compound  symmetry  theory  remark  energy of formation [eV per atom]
C10H8O4N6  P-1  r2SCAN+rVV10  -  -0.12
Zr2ZnAg2F14  C2/m  DFT (r2SCAN)  Its Ag is formally divalent, but has no moment here. Opposed spins weren't tried, and may lie lower and have a far wider gap, so this state and its values may be false  -2.94
TiTaCo2  P4/mmm  DFT (r2SCAN)  -  -0.30
AgPdLa2As2O2  P-4m2  DFT (r2SCAN)  -  -1.92
CuRhZr2  P21/m  DFT (r2SCAN)  -  -0.53
MoNb  Pm-3m  DFT (r2SCAN)  -  -0.13
C4H11AuBIN2  P-1  r2SCAN+rVV10  -  -0.15
Ni2TaIn  Fm-3m  DFT (r2SCAN)  -  -0.20
Bi3Ba7O2  I4/mmm  r2SCAN+rVV10  -  -1.73
AgSr6Ba2  Fm-3m  DFT (r2SCAN)  -  -0.06
InZnAu5  Cmcm  DFT (r2SCAN)  -  -0.14
HgVSe2  P63/mmc  r2SCAN+rVV10  -  -0.62
Pt6Y2B  P-3m1  DFT (r2SCAN)  -  -1.00
VK2CsBr8  P2/m  r2SCAN+rVV10  -  -1.42
AuRh3Ba8  R-3m  r2SCAN+rVV10  -  -0.27
PuLiCsCl5  C2/c  r2SCAN+U  -  -2.31
Au3PtPd8  P-1  DFT (r2SCAN)  -  -0.05
Sc2Na3SbSe6  C2/m  DFT (r2SCAN)  -  -1.47
In3Ti5  Cmmm  DFT (r2SCAN)  -  -0.21
Ti6TaIn5  Cmmm  DFT (r2SCAN)  -  -0.20
Bi4ZrScCa2  P2/m  r2SCAN+rVV10  -  -0.80
AgPrSb2  P4/nmm  r2SCAN+rVV10  -  -0.80
K6O2S  C2/m  r2SCAN+rVV10  -  -1.16
W2La2C3  C2/m  DFT (r2SCAN)  -  -0.24
MnRh3In2  Cmmm  DFT (r2SCAN)  -  -0.53
Rb2NaAlCl6  Fm-3m  r2SCAN+rVV10  -  -2.15
Ru2Ho2O7  Fd-3m  DFT (r2SCAN)  -  -2.49
CuAgPS4  I-4  DFT (r2SCAN)  -  -0.26
ordered LaGa0.25Al0.75  Pmm2  DFT (r2SCAN)  -  -0.48
Sc3Sb2O2  C2/m  DFT (r2SCAN)  -  -2.27
CeBa2Cs3O6  C2/m  DFT (r2SCAN)  -  -2.34
ordered NaBr0.25Cl0.75O3  R3  DFT (r2SCAN)  -  -0.70